At the r²SCAN level, OsBeGe in I4mm shows a calculated smallest valence-to-conduction band separation at the same k-point of 1.55 eV. According to HSE, Cs2GeF6 in Fm-3m has a calculated smallest valence-to-conduction band separation at the same k-point of 8.71 eV. According to HSE, ordered Cs0.5K0.5GeI3 in R3 has a calculated smallest valence-to-conduction band separation at the same k-point of 1.49 eV. At the HSE level, LiAlP2S6 in C2/c shows a calculated smallest valence-to-conduction band separation at the same k-point of 3.84 eV. According to r2SCAN+U, Ni2MnF6 in P-421m has a calculated smallest valence-to-conduction band separation at the same k-point of 3.73 eV. According to HSE, RbLiTe in P4/nmm has a calculated smallest valence-to-conduction band separation at the same k-point of 3.20 eV. According to r2SCANh, K2LiAlP2 in P-4m2 has a calculated smallest valence-to-conduction band separation at the same k-point of 1.93 eV, a ρ_calc of 2.17 g/cm³ and an E_compound − E_competing phases of 67 meV/atom. Measurements on PdF2 (P42/mnm) find a density of 5.76 g/cm³ (tetragonal, 298 K). At the HSE level, rutile-type palladium(II) fluoride shows a calculated smallest valence-to-conduction band separation at the same k-point of 3.20 eV and a ρ_calc of 5.62 g/cm³. As measured, CsPbBr3 (orthorhombic, Pnma) has a density of 4.86 g/cm³. According to HSEsol, CsPbBr3 in Pmmn has a calculated smallest valence-to-conduction band separation at the same k-point of 4.18 eV, a ρ_calc of 5.20 g/cm³ and an E_compound − E_competing phases of 16 meV/atom. According to r2SCAN+U, Ca4NiO5 in R-3m has a calculated smallest valence-to-conduction band separation at the same k-point of 3.86 eV. According to HSE, lead(II) hydroxide in Fdd2 has a calculated smallest valence-to-conduction band separation at the same k-point of 4.70 eV. At the HSE level, PbGeTeO6 in P312 shows a calculated smallest valence-to-conduction band separation at the same k-point of 3.83 eV.